{"compound": "Y8CuAg2", "space_group": "C2/m", "method": "r2SCAN", "magnetic moment [Bohr magnetons per atom]": 0.06}
{"compound": "NiPd3Sn6", "space_group": "P2_1/c", "method": "r2SCAN", "average Ni Bader charge [e]": -0.50, "average Pd Bader charge [e]": -0.66, "average Sn Bader charge [e]": 0.41}
{"compound": "NbVMn2", "space_group": "P4/mmm", "method": "r2SCAN", "niobium electric field gradient (Vzz) [×10²¹ V/m²]": -0.43, "EFG asymmetry (Nb)": 0.00, "size of the Nb NMR quadrupolar coupling CQ [MHz]": 3.31, "frequency of the uppermost Nb NQR line [MHz]": 0.552, "vanadium electric field gradient (Vzz) [×10²¹ V/m²]": -0.94, "EFG asymmetry (V)": 0.00}
{"compound": "U2Cu2As3O", "space_group": "P4/nmm", "method": "r2SCAN", "copper electric field gradient (Vzz) [×10²¹ V/m²]": -1.34, "EFG asymmetry (Cu)": 0.40, "size of the Cu NMR quadrupolar coupling CQ [MHz]": 7.12, "frequency of the uppermost Cu NQR line [MHz]": 3.66, "oxygen electric field gradient (Vzz) [×10²¹ V/m²]": 0.60, "EFG asymmetry (O)": 0.00}